Computed values

compound  symmetry  system  method  remark  result
TaW3Mo4  Immm  -  HISS  -  N(E) within ~0.2 eV of EF 0.301 states/eV per atom
Si7C  Pm  phosphorus substituting for silicon (P_Si) (site 5 of 7), P doping level: 1.79%  DFT-HSE06  doubtful: the cell isn't fully relaxed  N(E) within ~0.4 eV of EF 0.086 states/eV per atom
SrAlNbO5  C2/c  neutral vacant aluminum site (Vac_Al), calculated in a cell of 32 atoms  DFT-PBEsol  -  total spin moment per cell 1 μ_B; highest spin moment of any atom 0.491 μ_B
(100) RhGeO4 surface  Cmmm  film 12.6 angstroms in thickness  vdW-DF3-opt1  -  N(E) within ~0.2 eV of EF 0.549 states/eV per atom
Ca3Pt4Ga4  I-42m  -  DFT-PBEsol  -  N(E) within ~0.4 eV of EF 0.338 states/eV per atom
BaPdAlSi2  I-4m2  K substituting for Ba, 1 in 5  DFT-r2SCAN  -  N(E) within ~0.4 eV of EF 0.275 states/eV per atom
ScHfN2  P4/mmm  -  DFT-HSE06  -  calculated bandgap 0.00 eV
C2N2H5Cl  Cmc2_1  free-standing 2D crystal, 2L  rev-vdW-DF2  doubtful  E_vac − E_VBM 7.37 eV
V15Co  Cmmm  -  DFT-PBEsol  -  N(E) within ~0.4 eV of EF 1.413 states/eV per atom
(100) Zr2PtGe2 surface  P4/mbm  film 9.8 angstroms in thickness  BEEF-vdW  -  calculated bandgap 0.00 eV
SrMgCu2  P6_3/mmc  neutral native copper interstitial (Cu_i), pure-element reservoirs, 32-atom supercell  PET-MAD-S 1.6 (machine-learned potential)  -  defect formation energy 0.72 eV
NiIn2GeO6  R3  -  DFT-r2SCAN  -  highest spin moment of any atom 1.681 μ_B